DFT results

- molybdenum disilicide [#139], Nb_i migration: PBEsol on r2SCAN geometries (remark: not checked against measurements; may not be converged with the cell's size) formation energy of the highest transition state for Nb migration, referenced to bulk Nb 8.78 eV